First-principles data

Calculations on a (100)-oriented tetragonal PdZnAl₄ surface (I422, No. 97) (t_film = 6.2 Å) with PBE yield a WF of 4.40 eV.

With LDA, we obtain for monoclinic Fe₃Ni₅ (P2/m, No. 10) an average distance from Ni to its 12 nearest neighbors of 2.439 angstrom.

With HSE06@PBE, we obtain for a sheet of BiSbTe3 (Cm) (2 layers) a calculated lowest direct bandgap of 0.730 eV.

With PBEsol, we obtain for a neutral aluminum self-interstitial in orthorhombic ordered Ga₀.₅Al₀.₅P (Pmn2₁, No. 31) (32-atom host supercell, chemical potentials taken from the elemental phases) (remark: doubtful: it includes the strain energy of another functional's geometry) an E_form of 3.42 eV.

Calculations on a neutral phosphorus self-interstitial in monoclinic ordered AlP₀.₇₅As₀.₂₅ (Pm, No. 6) (32-atom host supercell, chemical potentials taken from the elemental phases) with PBEsol yield an E_form of 2.97 eV.

Calculations on a (001)-oriented cubic Cr surface (Im3̄m, No. 229) (t_film = 7.0 Å) with PBEsol (remark: doubtful) yield a mean nearest-neighbor separation of 2.374 angstrom, a z_max − z_min of the slab's atomic positions of 5.384 angstrom and a smallest interatomic separation of 2.353 angstrom.

With PBEsol, we obtain for a (010)-oriented orthorhombic Ga₃PSb₂ surface (Imm2, No. 44) (t_film = 6.3 Å) an ionization potential (IP) of 4.90 eV.

With RPBE, we obtain for a neutral titanium monovacancy in orthorhombic TiSi (Cmmm, No. 65) (simulation box of 32 atoms) a DOS near E_F (about ±0.4 eV) of 0.683 states/eV per atom.

Calculations on a (100)-oriented tetragonal LaMnRuSi₂ surface (I4̄m2, No. 119) (t_film = 6.1 Å) with PET-OMat-S (machine-learned potential) yield a surface energy σ of 1.70 J m⁻².

Calculations on the (0001) surface of ilmenite-type ZnTiO3 (R-3) (13.8 Å film) with PBEsol yield an electron affinity (EA) of 3.31 eV.

With PBEsol, we obtain for a (111)-oriented cubic PdTe₂ surface (Pa3̄, No. 205) (t_film = 7.6 Å) a surface energy σ of 0.59 J m⁻².

Calculations on rhombohedral ordered K₀.₅Li₀.₅NbO₃ (R3, No. 146) with MACE-MPA-0 (machine-learned potential) yield a mixing energy relative to LiNbO₃ and KNbO₃ in the R3c structure of 46.52 meV atom⁻¹.